Simulation summary

rev-vdW-DF2 predicts that Al(acac)(CH<sub>3</sub>)<sub>2</sub> on the Ru(0001) surface (acac: acetylacetonate) (remark: this method missed its lab check on binding energies; a pose with a barely broken bond is lower; some starts fell apart, so it may be short-lived) has a free energy of adsorption with harmonic vibrational contributions at 200 °C and 10 Pa of -0.66 eV, a free energy of adsorption with harmonic vibrational contributions at 300 °C and 10 Pa of -0.31 eV and a free energy of adsorption with harmonic vibrational contributions at 400 °C and 10 Pa of 0.03 eV.
optB88-vdW//rev-vdW-DF2 gives adsorbed MoOF<sub>4</sub> on Mo(110) (remark: the same calculation in rev-vdW-DF2 missed its lab check on binding energies) a free energy of adsorption with harmonic vibrational contributions at 200 °C and 10 Pa of -2.33 eV, a free energy of adsorption with harmonic vibrational contributions at 300 °C and 10 Pa of -2.06 eV and a free energy of adsorption with harmonic vibrational contributions at 400 °C and 10 Pa of -1.78 eV.
optB88-vdW//rev-vdW-DF2 gives the SiF<sub>2</sub>I<sub>2</sub> adsorbate on (021)-oriented C49 TiSi<sub>2</sub> terminated by its Si plane (lattice constants a < c < b) (remark: the same calculation in rev-vdW-DF2 missed its lab check on binding energies) a free energy of adsorption with harmonic vibrational contributions at 200 °C and 10 Pa of 0.77 eV, a free energy of adsorption with harmonic vibrational contributions at 300 °C and 10 Pa of 1.03 eV and a free energy of adsorption with harmonic vibrational contributions at 400 °C and 10 Pa of 1.28 eV.